DFT results

La3Ni5Zn4 (Cm) / r2SCAN / net magnetic moment μ: 0.00 μB/atom
NaVO2 (P63/mmc) / r2SCAN / V/N: 10.3 A^3/atom
Bi2MnGaO6 (C2/c) / r2SCAN+U+rVV10 (remark: the magnetic order is undecided) / net magnetic moment μ: 0.40 μB/atom
PbLu2F8 (C2/m) / r2SCAN / net magnetic moment μ: 0.00 μB/atom
CrNiRh (Cmmm) / r2SCAN / maximum on-site magnetic moment: 2.71 Bohr magnetons / magnetic polarization J: 0.00 T / abs(P(EF)): 0.0 % / energy of the lowest non-ferromagnetic order relative to the ferromagnetic state: -67 meV per magnetic atom
jacutingaite (HgPt2Se3) / r2SCAN / bulk modulus K: 62 GPa
cesium arsenide (Cs3As) (P63/m) / r2SCAN+rVV10 / ΔHf: -0.44 eV per atom
rhenium tetrachloride (ReCl4) (Fdd2) / HSE06 / computed min. direct gap: 2.26 eV
K4Ag5O10 (P2/m) / r2SCAN / V/N: 16.8 A^3/atom
FeAl2F9 (P-3m1) / r2SCAN+U / ΔHf: -3.44 eV per atom
MnNi (Pnma) / r2SCAN with spin-orbit coupling, self-consistent / MAE per unit volume K in r2SCAN with self-consistent spin-orbit coupling: 0.11 MJ/m³ / MAE per magnetic atom (r2SCAN, self-consistent): 0.016 meV
cobalt dioxide (CoO2) (I-42d) / r2SCAN / net magnetic moment μ: 0.00 μB/atom
W3TeSe2S3 (Cmc21) / r2SCAN+rVV10 / net magnetic moment μ: 0.00 μB/atom
PIBr2 (Pnma) / r2SCAN+D4 / V/N: 35.4 A^3/atom
ZrMoP4 (Cm) / r2SCAN / computed band gap: 0.00 eV
Cr3FeP4 (P21) / r2SCAN / ΔHf: -0.49 eV per atom
ZnBe3ReN5 (P21) / GW (G₀W₀@r2SCAN) / computed band gap: 2.39 eV
ZnPdTeO6 (P312) / r2SCAN / D_calc: 6.54 g/cm³ / ΔE vs. competing phases: -9 meV/atom / E_coh per atom: 3.76 eV per atom
V2SbS4Cl3 (P3) / r2SCAN / D_calc: 3.01 g/cm³ / ΔE vs. competing phases: 48 meV/atom / E_coh per atom: 3.76 eV per atom
TiMoAl6 (P4/mmm) / r2SCAN / net magnetic moment μ: 0.00 μB/atom
Ba2MgH6 (P-3m1) / HSE06 / net magnetic moment μ: 0.00 μB/atom
LiLu2O3(OH) (Pm) / PBE0 / computed band gap: 6.28 eV
Fe3Ti5O12 (P1) / r2SCAN+U / D_calc: 4.67 g/cm³ / ΔE vs. competing phases: 54 meV/atom
RbBaPdS7 (Cm) / r2SCAN+rVV10 / V/N: 25.5 A^3/atom